Computed values

Q: What does LDA give for intermetallic AgSn (P6₃/mmc, No. 194)?
A: The DOS within ~0.2 eV of EF is 0.352 states/eV per atom, the Fermi velocity averaged over the Fermi surface is 11.46 10⁵ m/s and the energy relative to the P3m1 phase is -105.5 meV atom⁻¹.

Q: What does PBEsol give for intermetallic AuAg₃ (R3̄m, No. 166)?
A: The DOS within ~0.2 eV of EF is 0.269 states/eV per atom and the Fermi velocity averaged over the Fermi surface is 12.99 10⁵ m/s.

Q: What does BLYP give for tantalum niobium carbide (Ta₃NbC₄) (I4/mmm, No. 139)?
A: The DOS within ~0.2 eV of EF is 0.324 states/eV per atom.

Q: What does PBE give for PdNi3Ge4 (Pm) (+3% uniaxial strain along [010])?
A: The DOS within ~0.2 eV of EF is 0.336 states/eV per atom, the strain energy Es is 3.669 meV atom⁻¹ and the uniaxial stress (tension positive) is 2.605 GPa.

Q: What does revPBE give for intermetallic Ti₂CoCu (P4/mmm, No. 123) (under uniaxial strain of -1% in the [100] direction)?
A: The DOS within ~0.2 eV of EF is 1.133 states/eV per atom and the Fermi velocity averaged over the Fermi surface is 2.767 10⁵ m/s.

Q: What does PBEsol give for intermetallic LaNi₂Sn₂ (I4/mmm, No. 139) (8 GPa)?
A: The DOS within ~0.2 eV of EF is 0.758 states/eV per atom.

Q: What does WC give for lanthanum dihydride (Fm3̄m, No. 225) (in the LuH₂ lattice)?
A: The DOS within ~0.2 eV of EF is 0.227 states/eV per atom and the Fermi velocity averaged over the Fermi surface is 6.987 10⁵ m/s.

Task: estimate the PBEsol result for intermetallic CoAu₂Cu (C2/m, No. 12).
Answer: DOS within ~0.2 eV of EF 1.007 states/eV per atom, Fermi velocity averaged over the Fermi surface 2.636 10⁵ m/s, spin polarization around the Fermi energy -72.42 % and maximum site-projected spin moment 1.726 Bohr magnetons